{"formula": "Sr2SiTe2S2", "sg": "P21/m, no. 11", "xc": "r²SCAN+rVV10", "main component Vzz of the EFG tensor at Si [×10²¹ V/m²]": 0.89, "quadrupole asymmetry parameter for silicon": 0.01, "main component Vzz of the EFG tensor at S [×10²¹ V/m²]": 9.45, "quadrupole asymmetry parameter for sulfur": 0.11, "magnitude of CQ(S) [MHz]": 15.9, "highest NQR transition frequency for S [MHz]": 7.95}